non-crystalline SiO2 with 4.1 surface OH groups per square nanometer, reaction O-H* + MoO2Cl2 → O-MoO2Cl* + HCl at a full inhibitor layer of CF3COOH (bound by CF3COOH + OH* → C2O2F3* + H2O; 3.4 per nm²), 1.45 nm² periodic slab model
functional: HSE06-D3(BJ)//r2SCAN+rVV10
remark: not checked against measurements; one patch of a glass that a learned potential made; the slab has a lower form
apparent activation energy relative to the separated reactants: 1.14 eV
surface reaction barrier starting from the adsorbed state: 1.56 eV
reaction energy with the products still adsorbed, referenced to the separated reactants: 0.54 eV
net reaction energy with reactants and products at infinite separation: 0.81 eV